According to LAK on r2SCAN geometries, an O atom (bonded to 1 Ga and 2 Zn; 2.38 Å from the defect) at interstitial H (charge -1; as H on metal; nearest metals Ga at 1.6 Å, Ga at 2.1 Å, Ga at 2.9 Å, Zn at 3.1 Å and Zn at 3.2 Å) in a-GaZnO (Ga:Zn = 2:1) (remark: such values missed their lab check; a learned potential made the glass; usually not the lowest form at this charge; includes a lasting rearrangement of the glass) has an oxygen-17 quadrupolar coupling C_Q of 5.12 MHz.
At the transition-state theory on rev-vdW-DF2//r2SCAN+rVV10 level, the reaction Si3H8(g) → SiH(SiH3)2* + H* (dissociative adsorption) at the two atoms of one dimer (bare Si and bare Si) on Si(001)-(2×1):H surface, apart from the reacting sites (2.36 nm² supercell) (remark: r2SCAN+rVV10 missed its lab check on barriers) shows a log10 k (s⁻¹) for barrier crossing from the adsorbed state, 800 °C of 11.9 and a log10 k (s⁻¹) for barrier crossing from the adsorbed state, 1000 °C of 12.1.
According to harmonic transition-state theory on r2SCAN+rVV10//rev-vdW-DF2, SiI₂OCH(CH₃)₂(ads) → CH₃CH(CH₃)O(ads) + SiI₂(ads) on C49-TiSi₂(021) (Si termination, a < c < b) (remark: the same calculation in rev-vdW-DF2 missed its lab check on barriers) has a log10 of the forward rate constant in s⁻¹ at 200 °C of 8.5, a log10 of the forward rate constant in s⁻¹ at 300 °C of 9.2 and a log10 of the forward rate constant in s⁻¹ at 400 °C of 9.7.
According to rev-vdW-DF2, the band of the skeletal bend at Mo bonded to five C and O (mixed with the skeletal bend at C bonded to Mo and O; one mode per cell) at the reacting site after the step Mo(CO)6 → Mo(CO)5* + CO on α-cristobalite SiO2(101) with 4.9 single silanols per nm² (1.6 nm² cell) (remark: such values missed their lab check in r2SCAN+rVV10; the product may have lower forms) has a harmonic vibrational wavenumber ν̃ of 623 1/cm.
At the r2SCAN+rVV10 on rescaled rev-vdW-DF2 geometries level, a single Ir-for-Co substitution 0.7 Å under the terminating Si plane of CoSi₂(111) (remark: the same calculation in rev-vdW-DF2 missed its lab check on pure metals; the thin clean slab is slightly more stable with its upper planes slid) shows an Ir-for-Co substitutional energy E_subst (reference states: pure solid Ir, pure ferromagnetic solid Co) of -0.54 eV and an E_segr from a like site at 3.8 Å depth to this site (negative if exothermic) of -0.43 eV.
According to LDA on r2SCAN+rVV10 geometries, zirconium substituting for aluminum at the 180-degree domain wall on (10-10) in wurtzite AlN (zigzag inversion domain wall IDB*, defect charge +1, one defect in every 185 Å² of wall plane, wall held planar throughout its motion) (remark: not checked against measurements; uncorrected for its images' field, which can attract the wall) has a barrier to the wall stepping through the defect in the more favourable direction of 5.250 eV, a barrier to the wall stepping through the defect in the less favorable direction of 5.284 eV, an overall energy barrier for the domain wall to pass the defect, easier direction of 5.847 eV and a maximum cumulative energy rise as the domain wall passes the defect, harder direction of 5.848 eV.
According to transition-state theory on PBE0-D3(BJ), the gas-phase reaction AsBr3 + H2O → AsBr2(OH) + HBr (remark: not checked against measurements; the barrier from the reactants' complex may be much higher) has a base-10 logarithm of the per-molecule reaction rate in s⁻¹ at 200 °C and p(co-reactant) = 100 Pa of -3.6, a base-10 logarithm of the per-molecule reaction rate in s⁻¹ at 300 °C and p(co-reactant) = 100 Pa of -2.5 and a base-10 logarithm of the per-molecule reaction rate in s⁻¹ at 400 °C and p(co-reactant) = 100 Pa of -1.7.
At the r2SCAN + a Boltzmann size-effect model level, θ-Ga₂Cu (monocrystalline with (001) top facet, current flow in the plane of that facet and normal to [100], zero surface specularity) (remark: not checked against measurements; its bulk resistivity comes from a calculation that missed its lab check) shows a thin-film resistivity at 295 K and 5 nm thickness of 12.1 uOhm cm, a thin-film resistivity at 295 K and 10 nm thickness of 9.35 uOhm cm and a thin-film resistivity at 295 K and 20 nm thickness of 7.84 uOhm cm.
At the r2SCAN+rVV10 level, Sr/Ti co-substituted wurtzite GaN with cation-site fractions of 12.5% Sr and 12.5% Ti (zero stress, one Ga₃₆Sr₆Ti₆N₄₈ special quasirandom structure (SQS)) (remark: not checked against measurements) shows a static dielectric tensor component ε_11 = ε_22 at constant strain (3 ∥ c) of 11.91 and a c-axis static dielectric constant, strain-clamped of 13.47.
At the rev-vdW-DF2 level, an ordered monolayer of the thiol C18H38S (R-SH → RS* + H*, R = octadecyl, H* on a surface anion) on bare GaN(10-10) (4.06 molecules per nm², 2 per cell) shows a number of gauche dihedrals in the tail chains of 0 per cell, an average number of molecule–surface bonds of 1.5 per molecule and an average S–Ga bond length (molecule–surface) of 2.42 angstrom.
According to r2SCAN with semicore states, an In atom (bonded to 6 O at 2.07 to 2.59 Å) in amorphous In-Ga-Zn oxide (In:Ga:Zn = 2:2:1) (defect-free, quenched sample 2) (remark: such values missed their lab check, which had only other elements; a learned potential made the glass) has a QCC C_Q for In-115 of 286 MHz.
At the r2SCAN level, an In atom (bonded to 6 O at 2.11 to 2.49 Å) in glassy InGaZnO₄ (quenched structure 1, no defects) (remark: such values missed their lab check, which had only other elements; a learned potential made the glass; the sign means little, as η is near 1) shows a QCC C_Q for In-115 of 158 MHz and an asymmetry η_Q of the quadrupole coupling tensor of 0.99.
At the r2SCAN level, an O atom (bonded to 2 In and 2 Zn; 2.57 Å from the defect) at an O vacancy holding one H (charge +1; as H on metal; the missing O was bonded to 2 In and 2 Zn; nearest metals Zn at 1.8 Å, Zn at 1.9 Å, In at 2.0 Å, In at 2.6 Å and In at 3.7 Å) in a-InGaZnO (In:Ga:Zn = 4:2:3) (remark: such values missed their lab check; a learned potential made the glass) shows an oxygen-17 quadrupolar coupling C_Q of 2.05 MHz and an asymmetry η_Q of the quadrupole coupling tensor of 0.79.
According to PBEsol, a rutile TiO₂ supercell (16 formula units) with 1 Mg substituting for Ti and 2 F for O (energetically preferred among the configurations studied, no residual stress, space group No. 8 (Cm), a ≤ b (ideal rutile host axes), monodomain at 0 K with strain held fixed) (remark: the same calculation in r2SCAN+rVV10 missed its lab check; a very soft mode makes the permittivity uncertain along one axis; functionals disagree over twofold along one direction; functionals disagree on whether it's polar; the soft mode is very sensitive to the pseudopotentials; the cell is polar, so this may be a frozen ferroelectric's response; undoped rutile TiO2 comes out much too soft) has a ⟨ε_s⟩ of 428, a static dielectric constant along a of 447, a static dielectric tensor component ε_bb of 447 and a static permittivity parallel to the c axis of 390.
At the LAK with a full core hole on r2SCAN geometries level, an O atom (neighbours Ga at 1.91 Å (which has 5 O), In at 2.09 Å (5 O), In at 2.35 Å (6 O), In at 2.40 Å (6 O); 2.88 Å from the defect) at an O vacancy (charge +2; the missing O was bonded to 2 In and 1 Ga; nearest metals In at 2.1 Å, Ga at 2.4 Å, In at 2.8 Å, In at 3.1 Å and In at 3.5 Å) in a-InGaO (In:Ga = 3:1) (1 eV line broadening, absolute energy scale set by the measured peak of ZnO) (remark: such values missed their lab check; a learned potential made the glass; includes a lasting rearrangement of the glass) shows an O K-edge XAS peak position (5th of 5 peaks) of 544.9 eV.
At the PBEsol (partly with r2SCAN force constants) + T-matrix and Boltzmann transport level, Te on P's site in zinc-blende InP in F-43m (charge +1, no free-carrier scattering, 1e20 defects/cm³) (remark: the same calculation in r2SCAN missed its lab check on dopants that give free carriers) shows an average inverse relaxation time for phonon-defect scattering at 0.5 THz (mass term only) of 0.045 ns⁻¹, an average inverse relaxation time for phonon-defect scattering at 1 THz (mass term only) of 1.4 ns⁻¹, an average inverse relaxation time for phonon-defect scattering at 1.5 THz (mass term only) of 24 ns⁻¹, an average inverse relaxation time for phonon-defect scattering at 2 THz (mass term only) of 12 ns⁻¹ and an average inverse relaxation time for phonon-defect scattering at 3 THz (mass term only) of 2.3 ns⁻¹.
According to B2GP-PLYP-D3(BJ)//ωB97X-D3(BJ), the gas-phase dissociation triaz → (CH3)2CHNNN + iPr (parent molecule: the neutral radical of the 1,3-diisopropyltriazenido ligand) (remark: not checked against measurements) has a bond dissociation energy (BDE) at 0 K of 0.28 eV.
At the r2SCAN level, a Zn atom (bonded to 4 O at 1.88 to 2.00 Å) in amorphous In-Ga-Zn oxide (In:Ga:Zn = 1:1:2) (defect-free, quenched sample 3) (remark: such values missed their lab check; a learned potential made the glass) shows a ⁶⁷Zn quadrupole coupling C_Q (eQV_zz/h) of -20.5 MHz and an asymmetry η_Q of the quadrupole coupling tensor of 0.55.
At the HSE06-D3(BJ)//r2SCAN+rVV10 level, tricarbonyl(trimethylenemethane)ruthenium adsorbed on a full inhibitor layer of butylphosphonic acid (bound by BuPO3H2 + OH* → PC4H10O3* + H2O; 4.5 per nm²) on hydroxylated monoclinic ZrO2(-111), with 4.5 bridging OH per nm² (1.33 nm² cell) (remark: not checked against measurements; the reference layer relaxed to a lower form) shows an energy of molecular adsorption, with negative values meaning bound of -0.59 eV.
At the LDA level, hexagonal wurtzite GaN with a cation-site Mg fraction of 4.17% and an anion-site O fraction of 4.17% (zero stress, one Ga₄₆Mg₂N₄₆O₂ special quasirandom structure (SQS)) (remark: the same calculation in r2SCAN+rVV10 missed its lab check) shows an ε_∞,⊥ of 5.57 and an ε∞ (E ∥ c) of 5.73.
According to PW6B95-D3(BJ)//ωB97X-D3(BJ), the gas-phase reaction MoOF4 + B(OH)(OSiH3)2 → Mo(OB(OSiH3)2)(OH)F4 (second reactant: a molecular model of boron's hydroxyl; surface modeled: silica) (remark: not checked against measurements) has an enthalpy of reaction at 298 K of 31.6 kJ mol⁻¹.
According to RPBE, Al-V divacancy in Al3V in I4/mmm (D022 structure) (remark: not checked against measurements; uses lower magnetic states in which it wasn't relaxed) has an association energy for Al vacancy and V vacancy (energy released on pairing) of 0.21 eV.
At the PBEsol level, Sc-doped rutile TiO₂ with 2 Sc replacing Ti and 1 O vacancy per 8 formula units (lowest-energy configuration found, zero stress, space group Imm2, ideal rutile axes a ≤ b) (remark: the same calculation in PBEsol on the r2SCAN+rVV10 structure missed its lab check) shows a high-frequency dielectric constant along a of 5.72, an ε_∞ along b of 5.72 and an optical permittivity ε_∞ along c of 6.42.
At the transition-state theory on rev-vdW-DF2//r2SCAN+rVV10 level, H2 adsorbed on a full inhibitor layer of butanal (bound by butanal → C4H7O* + ½ H2; 3.8 per nm²) on clean Ru(0001) surface (1.57 nm² supercell, gas pressure 10 Pa) (remark: r2SCAN+rVV10 missed its lab check on layers' densities and losses; includes a rearrangement of the surface; the adsorbed molecule has a nearly broken bond) shows a log10 θ_mol,eq (fractional, non-reactive) at 250 °C of -9.0.